Compound	Symmetry	System	Functional	Result
In1 Ru4 Sn6	I-42m, tetragonal	Mössbauer hyperfine parameters of 99Ru	DFT (r2SCAN)	isomer shift at Ru nuclei with respect to a metallic Ru absorber -0.55 mm/s; Mössbauer quadrupole coupling of ruthenium 0.80 mm/s; Ru-site Vzz 10.4 ×10²¹ V/m²; η of the EFG at Ru 0.27
Ge2 Rh1 Ru1 Sr2	P-4m2, tetragonal	Mössbauer hyperfine parameters of 99Ru	DFT (r2SCAN)	isomer shift at Ru nuclei with respect to a metallic Ru absorber -0.46 mm/s; Mössbauer quadrupole coupling of ruthenium 0.15 mm/s; Ru-site Vzz 1.89 ×10²¹ V/m²; η of the EFG at Ru 0.00
Pt1 Ru1 Sb2 Zr2	I-42d, tetragonal	Mössbauer hyperfine parameters of 99Ru	DFT (r2SCAN)	isomer shift at Ru nuclei with respect to a metallic Ru absorber -0.35 mm/s; Mössbauer quadrupole coupling of ruthenium 0.04 mm/s; Ru-site Vzz 0.55 ×10²¹ V/m²; η of the EFG at Ru 0.00
Cr1 Fe2 Ru1	P4/mmm, tetragonal	Mössbauer hyperfine parameters of 99Ru	DFT (r2SCAN)	isomer shift at Ru nuclei with respect to a metallic Ru absorber -0.01 mm/s; Mössbauer quadrupole coupling of ruthenium -0.24 mm/s; Ru-site Vzz -3.13 ×10²¹ V/m²; η of the EFG at Ru 0.00
Y2RuPt3Ge4	P-4m2	99Ru Mössbauer spectrum	DFT (r2SCAN)	isomer shift at Ru nuclei with respect to a metallic Ru absorber -0.52 mm/s; Mössbauer quadrupole coupling of ruthenium -0.19 mm/s; Ru-site Vzz -2.44 ×10²¹ V/m²; η of the EFG at Ru 0.00
Ni1 O6 Ru1 Sr2	P4/mnc, tetragonal	Mössbauer hyperfine parameters of 99Ru	DFT (r2SCAN)	isomer shift at Ru nuclei with respect to a metallic Ru absorber 0.25 mm/s; Mössbauer quadrupole coupling of ruthenium -0.13 mm/s; Ru-site Vzz -1.73 ×10²¹ V/m²; η of the EFG at Ru 0.00
Pd4 Pt5 Ru1	P4/mmm, tetragonal	Mössbauer hyperfine parameters of 99Ru	DFT (r2SCAN)	isomer shift at Ru nuclei with respect to a metallic Ru absorber -0.24 mm/s; Mössbauer quadrupole coupling of ruthenium -0.08 mm/s; Ru-site Vzz -1.04 ×10²¹ V/m²; η of the EFG at Ru 0.00
B1 Ru2 Si2 Y2	C2/m, monoclinic	Mössbauer hyperfine parameters of 99Ru	DFT (r2SCAN)	isomer shift at Ru nuclei with respect to a metallic Ru absorber -0.08 mm/s; Mössbauer quadrupole coupling of ruthenium 0.14 mm/s; Ru-site Vzz 1.79 ×10²¹ V/m²; η of the EFG at Ru 0.69
Cd1 Cl6 K1 Ru1	P312, trigonal	Mössbauer hyperfine parameters of 99Ru	r2SCAN+rVV10	isomer shift at Ru nuclei with respect to a metallic Ru absorber -0.64 mm/s; Mössbauer quadrupole coupling of ruthenium 1.44 mm/s; Ru-site Vzz 18.6 ×10²¹ V/m²; η of the EFG at Ru 0.05
double perovskite Sr2GdRuO6	-	Mössbauer hyperfine parameters of 99Ru	DFT (r2SCAN)	isomer shift at Ru nuclei with respect to a metallic Ru absorber 0.07 mm/s
NiRuGa2	Fm-3m	99Ru Mössbauer spectrum	DFT (r2SCAN)	isomer shift at Ru nuclei with respect to a metallic Ru absorber -0.53 mm/s; Mössbauer quadrupole coupling of ruthenium 0.00 mm/s
As6 Mn1 Ru1	C2/m, monoclinic	Mössbauer hyperfine parameters of 99Ru	DFT (r2SCAN)	isomer shift at Ru nuclei with respect to a metallic Ru absorber -0.34 mm/s; Mössbauer quadrupole coupling of ruthenium 0.09 mm/s; Ru-site Vzz 1.16 ×10²¹ V/m²; η of the EFG at Ru 0.41
VRu4Ga3	I4/mmm	99Ru Mössbauer spectrum	DFT (r2SCAN)	isomer shift at Ru nuclei with respect to a metallic Ru absorber -0.45 mm/s; Mössbauer quadrupole coupling of ruthenium 0.05 mm/s; Ru-site Vzz 0.67 ×10²¹ V/m²; η of the EFG at Ru 0.34
In2 K2 O6 Ru1	C2/m, monoclinic	Mössbauer hyperfine parameters of 99Ru	DFT (r2SCAN)	isomer shift at Ru nuclei with respect to a metallic Ru absorber -0.25 mm/s; Mössbauer quadrupole coupling of ruthenium 1.20 mm/s; Ru-site Vzz 15.4 ×10²¹ V/m²; η of the EFG at Ru 0.19
Ga8 In1 Ru3 Y3	Pm-3m, cubic	Mössbauer hyperfine parameters of 99Ru	DFT (r2SCAN)	isomer shift at Ru nuclei with respect to a metallic Ru absorber -0.44 mm/s; Mössbauer quadrupole coupling of ruthenium 0.23 mm/s; Ru-site Vzz 3.01 ×10²¹ V/m²; η of the EFG at Ru 0.00
F1 O4 Ru1 Sr1	C2/m, monoclinic	Mössbauer hyperfine parameters of 99Ru	DFT (r2SCAN)	isomer shift at Ru nuclei with respect to a metallic Ru absorber 0.73 mm/s; Mössbauer quadrupole coupling of ruthenium 0.89 mm/s; Ru-site Vzz 11.5 ×10²¹ V/m²; η of the EFG at Ru 0.21
Co5RuGa6	Cmmm	99Ru Mössbauer spectrum	DFT (r2SCAN)	isomer shift at Ru nuclei with respect to a metallic Ru absorber -0.52 mm/s; Mössbauer quadrupole coupling of ruthenium -0.09 mm/s; Ru-site Vzz -1.14 ×10²¹ V/m²; η of the EFG at Ru 0.00
Fe3RuIr4	Pmma	99Ru Mössbauer spectrum	DFT (r2SCAN)	isomer shift at Ru nuclei with respect to a metallic Ru absorber -0.08 mm/s; Mössbauer quadrupole coupling of ruthenium 0.19 mm/s; Ru-site Vzz 2.47 ×10²¹ V/m²; η of the EFG at Ru 0.76
V4Ru4Pt5	I4/m	99Ru Mössbauer spectrum	DFT (r2SCAN)	isomer shift at Ru nuclei with respect to a metallic Ru absorber -0.08 mm/s; Mössbauer quadrupole coupling of ruthenium 0.17 mm/s; Ru-site Vzz 2.18 ×10²¹ V/m²; η of the EFG at Ru 0.72
Ni1 Pd1 Ru1 Ta1	Pmmm, orthorhombic	Mössbauer hyperfine parameters of 99Ru	DFT (r2SCAN)	isomer shift at Ru nuclei with respect to a metallic Ru absorber -0.10 mm/s; Mössbauer quadrupole coupling of ruthenium -0.52 mm/s; Ru-site Vzz -6.66 ×10²¹ V/m²; η of the EFG at Ru 0.30
Ir1 Ru1 Si2 Y1	I-4m2, tetragonal	Mössbauer hyperfine parameters of 99Ru	DFT (r2SCAN)	isomer shift at Ru nuclei with respect to a metallic Ru absorber -0.34 mm/s; Mössbauer quadrupole coupling of ruthenium 0.08 mm/s; Ru-site Vzz 1.00 ×10²¹ V/m²; η of the EFG at Ru 0.00
As1 O1 Ru1 Y1	P4/nmm, tetragonal	Mössbauer hyperfine parameters of 99Ru	DFT (r2SCAN)	isomer shift at Ru nuclei with respect to a metallic Ru absorber -0.47 mm/s; Mössbauer quadrupole coupling of ruthenium 0.37 mm/s; Ru-site Vzz 4.80 ×10²¹ V/m²; η of the EFG at Ru 0.00
MgCoRuGe	F-43m	99Ru Mössbauer spectrum	DFT (r2SCAN)	isomer shift at Ru nuclei with respect to a metallic Ru absorber -0.49 mm/s; Mössbauer quadrupole coupling of ruthenium -0.02 mm/s; Ru-site Vzz -0.27 ×10²¹ V/m²; η of the EFG at Ru 0.00
RuPd4Zn5	Pmmm	99Ru Mössbauer spectrum	DFT (r2SCAN)	isomer shift at Ru nuclei with respect to a metallic Ru absorber -0.57 mm/s; Mössbauer quadrupole coupling of ruthenium 0.05 mm/s
Ru1 Si2 Ta1 Y2	P-4m2, tetragonal	Mössbauer hyperfine parameters of 99Ru	DFT (r2SCAN)	isomer shift at Ru nuclei with respect to a metallic Ru absorber -0.24 mm/s; Mössbauer quadrupole coupling of ruthenium 0.46 mm/s; Ru-site Vzz 5.88 ×10²¹ V/m²; η of the EFG at Ru 0.00
Er1 Ga3 Ru1	Pm-3m, cubic	Mössbauer hyperfine parameters of 99Ru	DFT (r2SCAN)	isomer shift at Ru nuclei with respect to a metallic Ru absorber -0.41 mm/s; Mössbauer quadrupole coupling of ruthenium 0.23 mm/s; Ru-site Vzz 2.91 ×10²¹ V/m²; η of the EFG at Ru 0.00
Co1 O5 Ru1 Sr1	C2/c, monoclinic	Mössbauer hyperfine parameters of 99Ru	DFT (r2SCAN)	isomer shift at Ru nuclei with respect to a metallic Ru absorber 0.06 mm/s; Mössbauer quadrupole coupling of ruthenium -0.25 mm/s; Ru-site Vzz -3.19 ×10²¹ V/m²; η of the EFG at Ru 0.28
Ba3 Ir1 La1 O9 Ru1	P63mc, hexagonal	Mössbauer hyperfine parameters of 99Ru	DFT (r2SCAN)	isomer shift at Ru nuclei with respect to a metallic Ru absorber 0.06 mm/s; Mössbauer quadrupole coupling of ruthenium 0.11 mm/s; Ru-site Vzz 1.46 ×10²¹ V/m²; η of the EFG at Ru 0.04
Co1 Ni4 Ru1	C2/m, monoclinic	Mössbauer hyperfine parameters of 99Ru	DFT (r2SCAN)	isomer shift at Ru nuclei with respect to a metallic Ru absorber -0.06 mm/s; Mössbauer quadrupole coupling of ruthenium -0.04 mm/s; Ru-site Vzz -0.50 ×10²¹ V/m²; η of the EFG at Ru 0.94
La1 Ru1 Zn1	P21/c, monoclinic	Mössbauer hyperfine parameters of 99Ru	DFT (r2SCAN)	isomer shift at Ru nuclei with respect to a metallic Ru absorber -0.04 mm/s; Mössbauer quadrupole coupling of ruthenium 0.72 mm/s; Ru-site Vzz 9.36 ×10²¹ V/m²; η of the EFG at Ru 0.63
Hf6 Ru1 Si2	P-62m, hexagonal	Mössbauer hyperfine parameters of 99Ru	DFT (r2SCAN)	isomer shift at Ru nuclei with respect to a metallic Ru absorber 0.30 mm/s; Mössbauer quadrupole coupling of ruthenium 1.30 mm/s; Ru-site Vzz 16.8 ×10²¹ V/m²; η of the EFG at Ru 0.00
Mn2 Ru1 Ti3	P4/mmm, tetragonal	Mössbauer hyperfine parameters of 99Ru	DFT (r2SCAN)	isomer shift at Ru nuclei with respect to a metallic Ru absorber 0.07 mm/s; Mössbauer quadrupole coupling of ruthenium 0.04 mm/s; Ru-site Vzz 0.49 ×10²¹ V/m²; η of the EFG at Ru 0.00